gas-phase dissociation NHtBu → (CH3)2CNH + CH3, parent molecule: tert-butylaminyl radical by CCSD(T)//ωB97X-D3(BJ) (remark: not checked against measurements) → bond dissociation energy at 0 K 0.59 eV